DFT results

amorphous ternary oxide containing indium and gallium in a mole ratio of 1 to 1, O atom (bonded to 3 In and 1 Ga at 1.88 to 2.47 Å), defect-free, quenched sample 3 by r²SCAN with semicore states (remark: such values missed their lab check; a learned potential made the glass) -> quadrupole coupling C_Q of ¹⁷O 3.95 MHz
amorphous-phase InGaZnO$_{4}$, O atom (bonded to 1 In, 1 Ga and 1 Zn; 1.59 Å from the defect) at an O vacancy holding two H (charge +2; as one H on metal and a hydroxyl; the missing O was bonded to 2 In, 1 Ga and 1 Zn; nearest metals Ga at 2.0 Å, In at 2.2 Å, Zn at 2.5 Å, In at 2.5 Å and Zn at 3.2 Å) by LAK on r²SCAN geometries (remark: such values missed their lab check; a learned potential made the glass; the sign means little, as η is near 1) -> quadrupole coupling C_Q of ¹⁷O -3.44 MHz
amorphous In-Ga-Zn oxide (In:Ga:Zn = 1:1:2), O atom (bonded to 4 Zn at 1.93 to 2.10 Å), defect-free, quenched sample 5 by HSE06 on r²SCAN geometries (remark: such values missed their lab check; a learned potential made the glass) -> quadrupole coupling C_Q of ¹⁷O 2.82 MHz
amorphous ternary oxide containing indium and gallium in a mole ratio of 3 to 1, O atom (bonded to 2 In and 1 Ga at 1.83 to 2.11 Å) (the higher in coupling of 2 such), defect-free, quenched sample 2 by LAK on r²SCAN geometries (remark: such values missed their lab check; a learned potential made the glass) -> quadrupole coupling C_Q of ¹⁷O 5.25 MHz
amorphous ternary oxide containing indium and gallium in a mole ratio of 1 to 5, O atom (bonded to 3 Ga; 3.35 Å from the defect) at interstitial H (charge +1; as a hydroxyl; nearest metals Ga at 2.5 Å, Ga at 2.5 Å, Ga at 2.7 Å, Ga at 2.8 Å and Ga at 3.1 Å) by HSE06 on r²SCAN geometries (remark: such values missed their lab check; a learned potential made the glass) -> quadrupole coupling C_Q of ¹⁷O 4.70 MHz
amorphous indium gallium zinc oxide with an atomic ratio of In:Ga:Zn = 10:1:1, O atom (bonded to 3 In and 1 Ga at 1.99 to 2.58 Å), defect-free, quenched sample 3 by r²SCAN with semicore states (remark: such values missed their lab check; a learned potential made the glass) -> quadrupole coupling C_Q of ¹⁷O 2.50 MHz
amorphous indium gallium zinc oxide with an atomic ratio of In:Ga:Zn = 3:1:2, O atom (bonded to 1 In and 3 Zn; 2.80 Å from the defect) at an O vacancy (charge +2; the missing O was bonded to 1 In, 1 Ga and 2 Zn; nearest metals Ga at 1.9 Å, In at 2.4 Å, Zn at 2.4 Å, Zn at 2.9 Å and Zn at 3.0 Å) by LAK on r²SCAN geometries (remark: such values missed their lab check; a learned potential made the glass; includes a lasting rearrangement of the glass) -> quadrupole coupling C_Q of ¹⁷O -2.51 MHz
amorphous ternary oxide containing gallium and zinc in a mole ratio of 1 to 2, O atom (bonded to 1 Ga and 2 Zn at 1.84 to 1.99 Å), defect-free, quenched sample 1 by LAK on r²SCAN geometries (remark: such values missed their lab check; a learned potential made the glass) -> quadrupole coupling C_Q of ¹⁷O 3.20 MHz
amorphous In-Ga-Zn oxide (In:Ga:Zn = 2:1:1), O atom (bonded to 1 In, 1 Ga and 2 Zn at 1.84 to 2.64 Å), defect-free, quenched sample 4 by r2SCAN meta-GGA (remark: such values missed their lab check; a learned potential made the glass) -> quadrupole coupling C_Q of ¹⁷O -4.23 MHz, field-gradient asymmetry η 0.28
amorphous In-Ga-Zn oxide (In:Ga:Zn = 4:1:1), O atom (bonded to 3 In; 3.38 Å from the defect) at interstitial H (charge -1; as H on metal; nearest metals In at 1.9 Å, In at 2.1 Å, In at 2.9 Å, In at 3.0 Å and Zn at 3.4 Å) by HSE06 on r²SCAN geometries (remark: such values missed their lab check; a learned potential made the glass; usually not the lowest form at this charge) -> quadrupole coupling C_Q of ¹⁷O 3.60 MHz
amorphous In-Ga oxide (In:Ga = 1:2), O atom (bonded to 1 In and 2 Ga at 1.85 to 2.16 Å), defect-free, quenched sample 1 by r2SCAN meta-GGA (remark: such values missed their lab check; a learned potential made the glass) -> quadrupole coupling C_Q of ¹⁷O 5.97 MHz, field-gradient asymmetry η 0.23
amorphous In-Zn oxide (In:Zn = 1:3), O atom (bonded to 1 In and 3 Zn; 3.32 Å from the defect) at an O vacancy holding one H (charge -1; as H on metal; the missing O was bonded to 3 In and 1 Zn; nearest metals In at 1.7 Å, Zn at 2.0 Å, Zn at 2.2 Å, Zn at 2.7 Å and Zn at 3.0 Å) by LAK on r²SCAN geometries (remark: such values missed their lab check; a learned potential made the glass; it may ionize in a larger cell; metals trap two of the electrons, and in HSE06 such forms are almost never as stable as charge +1) -> quadrupole coupling C_Q of ¹⁷O 2.86 MHz
amorphous-phase In$_{2}$O$_{3}$, O atom (bonded to 4 In; 3.26 Å from the defect) (the higher in coupling of 2 such) at an O vacancy (charge +2; the missing O was bonded to 4 In; nearest metals In at 2.2 Å, In at 2.5 Å, In at 2.9 Å, In at 3.0 Å and In at 3.6 Å) by r2SCAN meta-GGA (remark: such values missed their lab check; a learned potential made the glass) -> quadrupole coupling C_Q of ¹⁷O 3.16 MHz, field-gradient asymmetry η 0.84
amorphous In-Ga-Zn oxide (In:Ga:Zn = 2:1:3), O atom (bonded to 1 In and 2 Zn at 1.84 to 2.09 Å), defect-free, quenched sample 2 by r²SCAN with semicore states (remark: such values missed their lab check; a learned potential made the glass) -> quadrupole coupling C_Q of ¹⁷O 5.56 MHz
amorphous indium gallium zinc oxide with an atomic ratio of In:Ga:Zn = 2:1:2, O atom (bonded to 1 In and 3 Zn; 1.67 Å from the defect) at interstitial H (charge +1; as a hydroxyl; nearest metals Zn at 2.5 Å, Zn at 2.5 Å, Zn at 2.5 Å, In at 2.6 Å and In at 2.7 Å) by r2SCAN meta-GGA (remark: such values missed their lab check; a learned potential made the glass; the structure isn't a minimum in HSE06) -> quadrupole coupling C_Q of ¹⁷O -2.17 MHz, field-gradient asymmetry η 0.46
amorphous indium gallium zinc oxide with an atomic ratio of In:Ga:Zn = 2:2:1, O atom (bonded to 3 Ga; 2.74 Å from the defect) at interstitial H (charge +1; as a hydroxyl; nearest metals Ga at 2.5 Å, In at 2.7 Å, Ga at 2.8 Å, Zn at 2.8 Å and In at 2.9 Å) by HSE06 on r²SCAN geometries (remark: such values missed their lab check; a learned potential made the glass) -> quadrupole coupling C_Q of ¹⁷O -2.90 MHz